Calculated properties

When the O atom (of those within 4 Å) whose 1s level changes most at an O vacancy holding one H (charge -1; with two electrons trapped on metals) in amorphous In-Ga oxide (In:Ga = 1:2) is calculated with LAK ΔSCF on r²SCAN geometries (remark: not checked against measurements; a learned potential made the glass; some sites may ionize in a larger cell; most sites are probably less stable than at charge +1), the scatter (1σ) of the core-level O 1s binding-energy shift (over 5 sites) is 0.44 eV.

When a hydroxyl's O at an O vacancy holding two H (charge +2) in low-density amorphous InGaZnO4 (5.24 g/cm³) is calculated with r²SCAN ΔSCF (remark: a learned potential made the glass; some sites include a lasting rearrangement of the glass), the scatter (1σ) of the core-level O 1s binding-energy shift (over 8 sites) is 0.52 eV.